DFT results

A sheet of WSeTe (-2.4% biaxial strain in its plane) was studied in PBEsol+SOC, where its computed band gap equals 0.98 eV.

A sheet of SnGeBi4Se8 (-1.2% biaxial strain in its plane) was studied in SCAN, where its computed band gap equals 0.22 eV.

Within GGA-PBE, a sheet of YCl3 (-1.5% biaxial strain in its plane) is found to have a computed band gap of 5.03 eV.

Within AM05, InSc2AlN4 (space group P-4m2) (-0.75% biaxial strain in the (001) plane) is found to have a computed band gap of 1.73 eV.

Within GGA-PBE, TiCoSi4 (space group Amm2) is found to have a computed band gap of 0.00 eV.

Na4RuIrO6 (space group C2) (+1% uniaxial strain along [100]) was studied in HSE06@PBE, where its computed band gap equals 0.92 eV.

Within GGA-PBE, Pt2ZnAg (space group P4/mmm) (-1% biaxial strain in the (001) plane) is found to have a computed band gap of 0.00 eV.

When KBiO3 (phase not stated) is measured, the band gap is 2.04 eV. KBiO3 (space group R-3c) was studied in PBE0@PBE (remark: doubtful: the step to a band edge, which was taken from another method's bands, may not hold here), where its computed band gap equals 1.02 eV.